DFT results

formula, symmetry, system, theory, remark, defect formation energy [eV]
Hf3Sn2S2Se8, P-3m1, "neutral Se vacancy (site 4 of 4), 45-atom cell, from the pure elements", DFT-LDA, doubtful: it includes the strain energy of another functional's geometry, 3.2
monoclinic Ga₆P₄AsSb, No. 6, "neutral Sb on the Ga site (site 4 of 6), relative to the pure elements, supercell of 24 atoms", MACE-MPA-0 (machine-learned potential), -, 1.6
triclinic MgCd₆HgTe₈, No. 1, "neutral Te vacancy (site 7 of 8), relative to the pure elements, supercell of 32 atoms", DFT (r2SCAN), -, 2.9
tetragonal Ca₅Ge₃H, No. 140, "neutral interstitial H, relative to the pure elements, supercell of 36 atoms", DFT (r2SCAN), -, -0.3
Mg3HfPd4, P4/mmm, "neutral Hf vacancy, 32-atom cell, from the pure elements", r2SCAN+rVV10, doubtful: it includes the strain energy of another functional's geometry, 2.2
tetragonal Rb₂KMnF₆, No. 87, "neutral Rb vacancy, relative to the pure elements, supercell of 30 atoms", DFT-LDA, doubtful: it includes the strain energy of another functional's geometry, 3.5
rhombohedral Sc₂Se₃ (scandium(III) selenide), No. 148, "neutral interstitial Sc, in the scandium-rich limit, using a cell of 40 atoms", PET-OMat-S (machine-learned potential), -, -1.8
monoclinic TaW₃Mo₃N₇, No. 8, "neutral Mo vacancy (site 3 of 3), relative to the pure elements, supercell of 42 atoms", DFT (PBEsol), -, -1.0